Simulation summary

When Ti on the Ag site in chalcopyrite AgGaTe₂ (1 in 8) is calculated with DFT-r2SCAN, the lattice constant a is 6.369 Å, the lattice constant c is 12.24 Å, the mean distance from the doped site to its 4 nearest neighbours is 2.766 Å and the change in volume per atom is 1.045 %. When Bi4 C1 N35 [P1, #1] is calculated with r2SCAN+D3(BJ), the lattice constant a is 7.510 Å, the lattice constant b is 8.749 Å and the lattice constant c is 10.00 Å. When Ir on the Rh site in Hf3 In3 Rh2 [P6̄2m, #189] (1 in 6) is calculated with DFT-r2SCAN, the lattice constant a is 7.450 Å, the lattice constant c is 3.261 Å, the mean distance from the doped site to its 11 nearest neighbours is 2.900 Å and the change in volume per atom is 0.127 %. When Ni1 Rh2 Ti1 [P4/mmm, #123] is calculated with DFT-r2SCAN, the lattice constant a is 3.826 Å and the lattice constant c is 3.589 Å. When Al1 In1 Sc1 [P6̄m2, #187] is calculated with DFT-r2SCAN, the lattice constant a is 4.653 Å and the lattice constant c is 3.253 Å. We ran DFT-r2SCAN on Sb on the Si site (5-fold site) in Ca1 Cu4 Si3 [P4/mmm, #123] (1 in 12) and found that its lattice constant a is 4.048 Å, its lattice constant c is 7.583 Å, its mean distance from the doped site to its 5 nearest neighbours is 2.622 Å and its change in volume per atom is 2.572 %. We ran DFT-r2SCAN on Cr on the Mg site in B3 MgSe (3.7% Cr) and found that its lattice constant a is 5.944 Å, its mean distance from the doped site to its 4 nearest neighbours is 2.549 Å and its change in volume per atom is -0.144 %. We ran DFT-r2SCAN on Au on the Hg site (site 1 of 2) in ordered Cd₀.₅Hg₀.₅Se [P1, #1] (1 in 8) and found that its lattice constant a is 4.342 Å, its lattice constant b is 7.499 Å, its lattice constant c is 7.531 Å, its mean distance from the doped site to its 4 nearest neighbours is 2.585 Å and its change in volume per atom is -0.975 %. We ran DFT-r2SCAN on Pd5 S1 Sc1 [P4/mmm, #123] and found that its lattice constant a is 3.989 Å and its lattice constant c is 6.900 Å. We ran DFT-r2SCAN on P on the C site (next to 3 Mo and 3 Zr) in C4 Mo1 Ti1 Zr2 [R3m, #160] (1 in 16) and found that its lattice constant a is 3.247 Å, its lattice constant c is 31.42 Å and its change in volume per atom is 3.296 %. We ran DFT-r2SCAN on Ni6 Sn1 Y12 [Im3̄, #204] and found that its lattice constant a is 9.729 Å. We ran DFT-r2SCAN on Ga1 Hf3 N1 [Cmcm, #63] and found that its lattice constant a is 3.341 Å, its lattice constant b is 11.23 Å, its lattice constant c is 8.703 Å, its density is 12.60 g/cm³, its mean distance to the nearest neighbour is 2.351 Å and its shortest distance between two atoms is 2.246 Å.